Calculations on Ta3W2Fe in #123 with N12 yield a DOS within ~0.4 eV of EF of 0.701 states/eV per atom, an electron spin polarization in an energy window around EF of 16.80 % and a largest local spin magnetic moment μ_spin of 0.856 μ_B.
With r²SCAN+SOC, we obtain for Ru on the Rh site in VRh2Ga in #123 (1 in 16) (remark: doubtful: the cells may differ in a second way, such as a distortion that only some of them made, so their differences needn't come from the stated change) a substitution energy of 0.4 eV.
With HSEsol, we obtain for TlCdSbCl6(11-20) in #149 (10.2 Å film) an E_vac − E_VBM of 7.6 eV.
With r²SCAN-L, we obtain for CdGa2SnO6(001) in #15 (11.1 Å film) an electron affinity (EA) of 5.1 eV.
With PET-MAD-S 1.6 (machine-learned potential), we obtain for FrLi2P in #59 a B0 of 23 GPa.
With r²SCAN+SOC, we obtain for L12 TaRh3 a DOS within ~0.4 eV of EF of 0.576 states/eV per atom.
Calculations on a two-dimensional structure of AsP in #166 (3 layers) with r²SCAN+D3(BJ) yield an energy of cleavage of 0.5 J/m².
With LDA, we obtain for a neutral Ni vacancy defect in Co3NiP4 in #6 (32-atom cell) a DOS within ~0.4 eV of EF of 0.526 states/eV per atom.
Calculations on Lu on the Ca site in CaTi2O4 in #63 (1 in 6) with PET-OMat-S (machine-learned potential) yield a substitution energy of -0.2 eV.
With r²SCAN+SOC, we obtain for Br on the S site (site 2 of 3) in enargite-type Cu3SbS4 (1 in 16) a DOS within ~0.4 eV of EF of 0.341 states/eV per atom.
Calculations on Ga2NP(110) in #26 (12.1 Å film) with HSE06 yield an E_vac − E_VBM of 5.8 eV.
With PBEsol, we obtain for MgInBr3(010) in #62 (5.9 Å film) a surface energy per unit area of 0.2 J/m².